Calculated properties

the gas-phase dissociation CuCl(CNMe)⁻ → CuCl + CNMe⁻ (as loosely held pieces) (CNMe: methyl isocyanide) was studied in ωB97M-V//ωB97X-D3(BJ) (remark: not checked against measurements), where its dissociation energy at 0 K equals 2.84 eV.

Within ωB97M-V//ωB97X-D3(BJ), the gas-phase dissociation Ta(tBu)Cl4⁺ → TaCl4⁺ + tBu (remark: not checked against measurements) is found to have a dissociation energy at 0 K of 0.91 eV.

the gas-phase dissociation SiEt2Cl⁺ → SiEtCl + C2H5⁺ was studied in ωB97M-V//ωB97X-D3(BJ) (remark: not checked against measurements), where its dissociation energy at 0 K equals 3.71 eV.

loss of Br⁻ from gaseous WCl2Br⁻ to give WCl2 was studied in ωB97M-V//ωB97X-D3(BJ) (remark: not checked against measurements; a ground state's spin is unsure), where its dissociation energy at 0 K equals 2.46 eV.

the gas-phase dissociation SbMe2(NCO)⁻ → SbMe2 + NCO⁻ was studied in ωB97M-V//ωB97X-D3(BJ) (remark: not checked against measurements), where its dissociation energy at 0 K equals 0.55 eV.

Within ωB97M-V//ωB97X-D3(BJ), the gas-phase dissociation TaF5(PMe3)⁺ (in loosely held pieces) → TaF5 + PMe3⁺ (remark: not checked against measurements) is found to have a dissociation energy at 0 K of 0.30 eV.

Within ωB97M-V//ωB97X-D3(BJ), the gas-phase dissociation SnMe3(NSi2H6)⁺ → SnMe3 + NSi2H6⁺ (rearranged) (remark: not checked against measurements) is found to have a dissociation energy at 0 K of 1.19 eV.

the gas-phase dissociation Ga(CH2SiMe3)Cl2⁻ → Ga(CH2SiMe3)Cl⁻ + Cl was studied in ωB97M-V//ωB97X-D3(BJ) (remark: not checked against measurements), where its dissociation energy at 0 K equals 3.53 eV.

Within ωB97M-V//ωB97X-D3(BJ), the gas-phase dissociation TaMe4⁻ → TaMe3⁻ + CH3 (remark: not checked against measurements; a ground state's spin is unsure) is found to have a dissociation energy at 0 K of 3.03 eV.

Within ωB97M-V//ωB97X-D3(BJ), the gas-phase dissociation WF5(OiPr)⁻ → WF5 + OiPr⁻ (remark: not checked against measurements) is found to have a dissociation energy at 0 K of 4.68 eV.

the gas-phase dissociation MoH(CO)4⁻ → MoH(CO)3⁻ + CO was studied in ωB97M-V//ωB97X-D3(BJ) (remark: not checked against measurements), where its dissociation energy at 0 K equals 1.41 eV.

Within ωB97M-V//ωB97X-D3(BJ), the gas-phase dissociation AlH(NMe3)⁻ (in loosely held pieces) → Al(NMe3) + H⁻ (remark: not checked against measurements; more diffuse functions might bind the anion more; the ion is at best metastable; a dipole-bound anion wouldn't show in this basis) is found to have a dissociation energy at 0 K of 1.98 eV.

Within ωB97M-V//ωB97X-D3(BJ), the gas-phase dissociation GaMe(Me-amd)⁺ → GaMe + Me-amd⁺ (rearranged) (Me-amd: N,N'-dimethylacetamidinato) (remark: not checked against measurements) is found to have a dissociation energy at 0 K of 5.27 eV.

the breakup of the free IrO⁺ molecular ion into atomic iridium and O⁺ was studied in ωB97M-V//ωB97X-D3(BJ) (remark: not checked against measurements; includes a large, rough spin-orbit shift), where its dissociation energy at 0 K equals 8.96 eV.

Within ωB97M-V//ωB97X-D3(BJ), loss of H⁻ from gaseous PtH⁻ leaving a neutral Pt atom (remark: not checked against measurements; unsure, as CCSD(T) disagrees; includes a large, rough spin-orbit shift; a ground state's spin is unsure) is found to have a dissociation energy at 0 K of 3.76 eV.

the gas-phase dissociation VO(OiPr)3⁻ → V(OiPr)3 + O⁻ was studied in ωB97M-V//ωB97X-D3(BJ) (remark: not checked against measurements), where its dissociation energy at 0 K equals 6.05 eV.

Within ωB97M-V//ωB97X-D3(BJ), the gas-phase dissociation Ru(dmbd)(CO)⁻ → Ru(CO)⁻ + dmbd (dmbd: 2,3-dimethylbutadiene) (remark: not checked against measurements) is found to have a dissociation energy at 0 K of 2.31 eV.

Within ωB97M-V//ωB97X-D3(BJ), the gas-phase dissociation SiMe2(NHtBu)⁺ → SiMe2 + NHtBu⁺ (rearranged) (remark: not checked against measurements) is found to have a dissociation energy at 0 K of 2.69 eV.

Within ωB97M-V//ωB97X-D3(BJ), the gas-phase dissociation HfCpH2⁻ → HfH2⁻ + Cp (remark: not checked against measurements; a ground state's spin is unsure) is found to have a dissociation energy at 0 K of 4.59 eV.

the gas-phase dissociation SiCpH⁺ → SiH⁺ + Cp was studied in ωB97M-V//ωB97X-D3(BJ) (remark: not checked against measurements), where its dissociation energy at 0 K equals 3.44 eV.

Within ωB97M-V//ωB97X-D3(BJ), the gas-phase dissociation InMe(tBu)⁺ → InMe⁺ + tBu (remark: not checked against measurements) is found to have a dissociation energy at 0 K of 2.39 eV.

SnH2I⁺ formation from gaseous SnH3I⁺ by neutral loss of H was studied in ωB97M-V//ωB97X-D3(BJ) (remark: not checked against measurements), where its dissociation energy at 0 K equals 1.54 eV.

Within ωB97M-V//ωB97X-D3(BJ), the gas-phase dissociation ZnMe(NHtBu)⁺ → ZnMe + NHtBu⁺ (rearranged) (remark: not checked against measurements) is found to have a dissociation energy at 0 K of 0.64 eV.

the gas-phase fragmentation of precursor ion Mo(CO)(PH3)⁺ to product ion Mo(CO)⁺ and neutral PH3 was studied in ωB97M-V//ωB97X-D3(BJ) (remark: not checked against measurements), where its dissociation energy at 0 K equals 1.54 eV.